Computed values

[r2SCAN+rVV10] O-covered Cu(111) at a coverage of 1.5 O atoms/nm², starting from the clean surface, surface area of 0.66 nm² per cell (remark: from a provisional projection): ICOHP_avg(O–Cu) for fcc-hollow O adatoms each bound to 3 Cu = -2.50 eV, mean ICOBI per O–Cu bond for O adsorbed in an fcc hollow and coordinated to 3 Cu = 0.30